DFT results

[rev-vdW-DF2] bare β-Mo2N(001), ordered monolayer of the amine C8H19N (R-NH2 → RNH2*, R = octyl), 3.69 molecules per nm², 2 per cell (remark: this kind of calculation missed its lab check; r2SCAN+rVV10's magnetism here may be an artefact): adlayer thickness from the outermost atom of the uncoated surface to that of the adsorbates, disregarding hydrogen = 8.2 Å
[ωB97M-V/SMD//B3LYP-D4] second transition state in the aqueous cleavage of the Si-N bond of Si(OH)2F-NHSiH3 (a cluster model of silicon nitride) by F⁻ with NH4⁺, 3 further explicit waters, etchant at 1 mol/L, its parts already together, associative path; at this point: H transfer: Wiberg index of the scissile Si–N bond to the leaving group = 0.56, charge of the central Si in Knizia's intrinsic atomic orbital scheme = 1.93 e, IAO-derived partial atomic charge on the N being displaced = -1.04 e
[HISS] Zn vacancy near the interface of amorphous Al2O3 on ZnO(11-20), d_int = 2.3 Å (in ZnO, from interface #1) (remark: one site in one model; the same calculation in HSE06 missed its lab check): thermodynamic charge transition level ε(+1/-1) referenced to the ZnO valence band maximum = 1.74 eV, thermodynamic charge transition level ε(-1/-2) referenced to the ZnO valence band maximum = 1.70 eV
[rev-vdW-DF2] the reaction Ru(acac)2(CO)2* → Ru(acac)(CO)2* + acac* on Al-terminated RuAl(100) precovered with 22.3 Ru per nm², 1.61 nm² cell, acac: acetylacetonate (remark: this method missed its lab check on clean surfaces' barriers; the program warned about an electronic state; the search may have missed a lower arrangement of the layer; the clean surface was searched harder than the layer; DFT didn't follow the whole path; it binds differently on the clean surface): ΔEa,app (covered − clean), with gas-phase reference states = -1.08 eV
[DFT-PBEsol] hydroxylated α-cristobalite SiO2(101) (single silanols, 4.9 OH/nm²), band of the O-H stretch of OH bonded to Si (one mode per cell) at the reacting site before the step O-SiMe3* + BCl3 → O-BCl2* + SiMe3Cl (earlier: SiMe3(NMe2) binds at O-H and loses NMe2 as HNMe2), slab model with a cell area of 1.6 nm² (remark: not checked against measurements; rough, from few k-points): integrated IR absorption intensity per cell, summed over both in-plane polarisations = 240 km/mol
[r²SCAN+rVV10] 5-cation-layer CeO2(111) slab (fluorite, Fm-3m) in vacuum, clean film held at -2% biaxial lattice strain (remark: not checked against measurements): effective coordination number in cation layer 1 from the surface, averaged over both faces = 7.0, effective coordination number in cation layer 2 from the surface, averaged over both faces = 8.0, effective coordination number in cation layer 3 from the surface, averaged over both faces = 7.9
[LAK ΔSCF on r²SCAN geometries] a-InGaZnO (In:Ga:Zn = 3:1:1), Zn atom (neighbours O at 1.98, 2.02, 2.08, 2.14 and 2.17 Å; nearest metal In at 2.89 Å), undefected host, quenched structure no. 7 (remark: not checked against measurements; a learned potential made the glass): Zn 2p core-level binding energy shift relative to the Zn average in the defect-free film = 0.01 eV
[hybrid DFT (HSE06)] InGaZnO4 [P2/m], W on In's site next to a vacancy of Ga, Ga and Zn ordered in rows, charge -1, spin 1/2, on the In site with 6 O at a mean 2.19 Å, about C1 symmetry, nucleus: Ga with 5 O at 1.79 to 2.14 Å, 3.62 Å from the atom with the most spin (remark: sensitive to the k-mesh; the isotropic part lacks core polarization): isotropic hf interaction constant a of ⁶⁹Ga = 24.1 MHz, ⁶⁹Ga anisotropic hyperfine parameter b (A∥ = a + 2b) = 1.60 MHz
[DFT (r2SCAN)] alpha-gallium oxide, interstitial Au atom (Au_{i}) (remark: the guest may have taken a host atom's site; this charge state isn't settled): QTAIM charge of the Au atom with the defect in the +3 charge state = 1.24 e
[r²SCAN+rVV10 with HSE06 band edges] tellurobismuthite (bismuth telluride), interstitial O atom (O_{i}) (remark: a lower state may be missing; a further charge may be stable; this method missed its lab check): maximum stable charge state, q_max = 0.00 e, lowest stable charge state = -2 e
[ωB97M-V//ωB97X-D3(BJ)] the gas-phase ligand exchange MoOCl3 + SiH2Cl2 → MoH(O)Cl2 + SiHCl3 (remark: not checked against measurements): enthalpy change of the reaction at 298 K = -14.0 kJ/mol, ΔG_rxn (100 °C, 1 bar) = -12.0 kJ/mol, ΔG_rxn (200 °C, 1 bar) = -12.1 kJ/mol, ΔG_rxn (300 °C, 1 bar) = -12.2 kJ/mol, ΔG_rxn (400 °C, 1 bar) = -12.4 kJ/mol
[PBEsol on r²SCAN geometries] iridium oxide [P4_2/mnm], vacancy-mediated migration of Ta, Ir-site substitutional–vacancy pair, vacancy also on the Ir site (remark: not checked against measurements): solute–vacancy binding energy (positive = attractive) = 1.10 eV